DFT results

| compound | system | theory | remark | Zn 1s BE shift (initial state only) vs. mean Zn BE of the defect-free film [eV] | Zn 1s BE shift (initial state only, same atom, defective minus pristine) [eV] |
|---|---|---|---|---|---|
| amorphous-phase InGaZnO$_{4}$ | Zn atom (bonded to 4 O; 2.64 Å from the defect) at interstitial H (charge -1; as a hydroxyl; nearest metals Zn at 2.6 Å, Zn at 2.7 Å, In at 2.7 Å, In at 2.9 Å and Zn at 3.4 Å) | r2SCAN | not checked against measurements; a learned potential made the glass; it may ionize in a larger cell; metals trap two of the electrons, and in HSE06 such forms are almost never as stable as charge +1; without the cell's charged background, about 0.2 eV higher per unit of positive charge; with the core hole its sign may differ | -0.11 | -0.07 |